Calculated properties

H_i in ZrO glass (atomic ratio Zr:O = 33.3:66.7) (average over sites, Fermi level at the valence band maximum, referenced to the H2 molecule) was studied in r²SCAN (remark: the same calculation in HSE06 failed its lab check; a learned potential made the glass), where its E_form for charge state +1 equals -2.52 eV, its E_form for charge state 0 equals 1.15 eV and its E_form for charge state -1 equals 3.53 eV.
Within HSE06, F on O's site in amorphous ZnSnO3 (mean over sites, Fermi level at the valence band's top, against F2 molecules and O2 molecules) (remark: this method failed its lab check; a learned potential made the glass; only 1 of 6 sites gave a value; the carrier often lies away from the defect) is found to have an E_form for charge state -1 of 2.94 eV.